Calculated properties

| formula | symmetry | system | functional | remark | quadrupole coupling eQVzz/h of ⁸⁷Sr [MHz] | net spin on the atom (in its Voronoi cell) [electrons] |
|---|---|---|---|---|---|---|
| HfZrO4 | Pc, No. 7 | Hf-site Sr paired with Hf-site Sc (Sr_Hf–Sc_Hf), polar orthorhombic phase, Hf and Zr in alternate (001) planes, charge 0, spin 1/2, about C1 symmetry, nucleus: Sr with 8 O at 2.32 to 3.12 Å, part of the defect, 2.32 Å from the atom with the most spin | PBEsol on HSE06 geometries | a lower, rearranged state exists | 52.5 | 0.022 |